Computed values

compound, space group, case, method, remark, result
Hf2TiNbN4, Pmn21, "sodium substitutional on hafnium (site 2 of 2), 12.5% Na doping", DFT (PBE), -, length of lattice vector a 3.066 Å; b lattice parameter 10.76 Å; unit-cell parameter c 5.311 Å; average distance from the dopant site to its 6 nearest neighbors 2.304 Å; volumetric strain based on volume per atom -0.157 %
ordered Ge0.5Si0.5O2, C2221, -, revTPSS, doubtful: it includes the strain energy of another functional's geometry, formation enthalpy -2.2 eV atom⁻¹